Compound; Symmetry; Theory; Result
YCuGa₂; Cmcm; r2SCAN; "electrons per atom (filled shells, Ga 4p) 2.4; band centre from the Fermi level (filled shells, Ga 4p) -3.15 eV"
NiAu₂Sn₂; I4₁/amd; r2SCAN; states at Fermi level with spin-orbit coupling 0.41 per eV per atom
Tl₅GaS₄; Pmmn; r2SCAN+rVV10; volume 29 Å³ per atom
Cs2Ac2PaSe6; C2/m; r2SCAN+rVV10; "field gradient Vzz (Cs) -8.29 ×10²¹ V/m²; field gradient's asymmetry (Cs) 0.19; quadrupole coupling size (Cs) 0.687 MHz; highest NQR line (Cs) 0.147 MHz; field gradient Vzz (Ac) 14.4 ×10²¹ V/m²; field gradient's asymmetry (Ac) 0.02"
La₃Au₂As₄; C2/m; r2SCAN+rVV10; bulk modulus 69 GPa
KTlCdCl₆; P312; r2SCAN + spin-orbit coupling; "valence spin splitting 8 meV; valence spin splitting coefficient α 0.05 eV Å; conduction spin splitting 0.00 meV"
BiGaTeO₆; P3̄1c; r2SCAN; "electron density of states mass 0.49 m_e; effective density of conduction states at 300 K 8.6e+18 per cm³; distance to the next conduction band 0.99 eV; hole mass 0.67 m_e; hole density of states mass 1.0 m_e; effective density of valence states at 300 K 2.7e+19 per cm³"
TiNb₄Ir₅; P4/mmm; r2SCAN; mean interband ε2 from 800 to 2500 nm 27